Simulation summary

Formula	System	Method	Remark	⁹¹Zr dipolar hyperfine term T (A∥ = a_iso + 2T) [MHz]
monoclinic O2Zr	Al_Zr–Al_Zr pair, charge -1, spin 1/2, about C1 symmetry, nucleus: Zr with 7 O at 2.09 to 2.25 Å, 3.42 Å from the atom with the most spin	DD-PBE0 on HSE06 geometries	this charge is never the stable one; the isotropic part lacks core polarization	-0.12